First-principles data

S [P2_12_12_1] / r2SCAN+rVV10 / Pugh's ratio B/G: 1.41 / longitudinal sound velocity vL: 2.96 km/s / transverse elastic wave velocity vt: 1.78 km/s / mean acoustic wave velocity: 1.97 km/s / Debye temperature (ΘD): 202 K / theoretical minimum κL: 0.43 W/mK; vs expt.: S (Fddd): Debye temperature = 165 K (for 0 to 10 K)
Fe1 O6 Pt1 Sr1 [P312] / r²SCAN / heat of formation: -1.44 eV atom⁻¹